First-principles data

compound  case  functional  remark  surface excess stress parallel to the cell edge of length 4.77 Å (positive values indicate tension) [N/m]  surface stress σs perpendicular to the 4.77 Å cell vector (negative if compressive) [N/m]  shear surface stress along the 4.77 Å cell edge (absolute value) [N/m]
a free-standing (110) film of 4 cation layers cut from α-PbO2-type (Pbcn) GeO2  indexed on a 4.3 × 5.3 × 4.8 Å cell, bare  r2SCAN+rVV10  not checked against measurements  -2.68  -2.21  0.00